DFT results

| formula | symmetry | functional | bulk modulus B$_{0}$ [GPa] |
|---|---|---|---|
| Fe2VS3 | P21/m | r2SCAN+rVV10 | 36 |